{"formula": "S₅SeZr₃", "sg": "P1", "case": "substitutional tellurium impurity at the selenium site, 1 out of 4", "xc": "SG4", "remark": "doubtful: it includes the strain energy of another functional's geometry", "substitution energy [eV]": 0.78}